DFT results

r²SCAN gives an O atom (bonded to 3 In and 1 Ga at 1.89 to 2.38 Å) in a-InGaZnO4 cooled at a rate of 270 × 10¹² K/s (quenched, defect-free, sample ID 6) (remark: such values missed their lab check; a learned potential made the glass) a quadrupole coupling C_Q of ¹⁷O of -2.46 MHz and a field-gradient asymmetry η of 0.69.